Computed values

crystal  symmetry  system  method  remark  result
NaLa4FeO8  Cmmm, orthorhombic  -  r²SCAN  -  net magnetization 0.00 μ_B/atom
InGa2AlO6  R3, rhombohedral  -  HSE06@PBE  -  calculated smallest valence-to-conduction band gap at the same k-point 4.154 eV
β-NaFeO2-type zinc germanium nitride  -  (001) plane strained biaxially by +4.5%, remaining dimensions unchanged  PBE+D3+U  -  E(ε) − E(0) 51.06 meV per atom; mean in-plane stress σ∥ (positive = tensile) 15.16 GPa
CaTa2O6  P42/mnm  -  MACE-MPA-0 (machine-learned potential)  -  lowest zone-center optical phonon frequency (negative if imaginary) 40.14 1/cm
Al4PAs2Sb  Pmm2, orthorhombic  in the Ga4PAs2Sb lattice  PBE+D3  -  calculated smallest valence-to-conduction band gap at the same k-point 0.937 eV
ZrSnS4  P2/m, monoclinic  uniaxial ε_[001] = +2%, ε⊥ = 0  LDA  without LO-TO splitting  highest-frequency Γ mode without LO–TO splitting 328 1/cm
NdAlGe  I4_1md, tetragonal  (001) plane strained biaxially by +2.4%, remaining dimensions unchanged  LDA  -  average nearest-neighbor distance ⟨dNN⟩ 2.700 Å; distance from neodymium to the closest atom in its first coordination shell 3.234 Å; longest Nd bond length in the first coordination shell 3.253 Å
SrBiO2I  Cmcm  -1% biaxial strain in the (010) plane  PBEsol  without LO-TO splitting  highest-frequency Γ mode without LO–TO splitting 531 1/cm
Heusler TaRu2Al  Fm-3m, cubic  -  PBEsol  doubtful  average DOS within approximately ±0.2 eV of the Fermi level 0.032 states/eV per atom
TaWCo6  P-6m2, hexagonal  -  LDA  -  lowest zone-center optical phonon frequency (negative if imaginary) 116.6 1/cm
In4P2BiSb  Cm, monoclinic  -  r²SCAN  -  average volume per atom 31.0 Å³ per atom
HfTiN  Cmmm, orthorhombic  -1% uniaxial strain parallel to [100]  r²SCAN  -  longest N bond length in the first coordination shell 2.222 Å; average strain perpendicular to the loading direction 0.188 %